First-principles data

Within r2SCAN, LiCaH3 [Imma] is found to have a total magnetic moment per atom of 0.00 μB/atom.
NiCr(BO3)2 [P1] was studied in r2SCAN+U, where its total magnetic moment per atom equals 0.00 μB/atom.
Within HSE06+D3, rhombohedral Bi2Se3 is found to have a total magnetic moment per atom of 0.00 μB/atom.
Mn(OH)3·H2O [Pc] was studied in r2SCAN+rVV10, where its total magnetic moment per atom equals 0.00 μB/atom.
LiMn2AgSb2 [P4_222] was studied in r2SCAN, where its total magnetic moment per atom equals 0.00 μB/atom.
Within r2SCAN, GdAg4Ge2 [Cmmm] is found to have a total magnetic moment per atom of 0.00 μB/atom.
NaCu3Se2 [P4/nmm] was studied in HSE06, where its total magnetic moment per atom equals 0.00 μB/atom.
Within r2SCAN, TiRhGe [F-43m] is found to have a total magnetic moment per atom of 0.31 μB/atom.
Ba4Ta2WMoO12 [I4_1/amd] was studied in r2SCAN, where its total magnetic moment per atom equals 0.00 μB/atom.
WBr2Cl4 [P-1] was studied in HSEsol, where its total magnetic moment per atom equals 0.00 μB/atom.
Within r2SCAN, VPdPt [Cmcm] is found to have a total magnetic moment per atom of 0.00 μB/atom.
Within PBEsol, Mn2P [P-62m] is found to have a total magnetic moment per atom of 0.27 μB/atom.